Calculated properties

Within PBEsol ΔSCF on r²SCAN+rVV10 geometries, a surface Ta atom (bonded to 5 N, and to Cl of the adsorbate; 0.6 Å below the adsorbate-free surface's top heavy atom; one of 2 alike) beside reacted SiH2Cl2 (split into ClH2Si (on Ta) and Cl (on Ta)) on adsorbate-free cubic-phase TaN(100) with structural distortion (areal coverage of 0.65 per square nanometer) (remark: its lab check passed, but had no case like this; the thin slab distorts; the surface is metastable, as it has a lower form; the slab is probably too thin, so it may be 0.4 eV off; its calibration, in a metal, may not carry over; other products may be lower) is found to have a Ta 4f7/2 core-level binding energy (CLBE, Fermi-level reference, aligned to one measured peak) of 23.78 eV.